Calculated properties

PBEsol, fully quasi-harmonic gives Ba2CoNbO6 (space group Fm-3m) an average linear CTE at 300 K from full quasi-harmonic PBEsol calculations of 9.6 ×10⁻⁶ K⁻¹.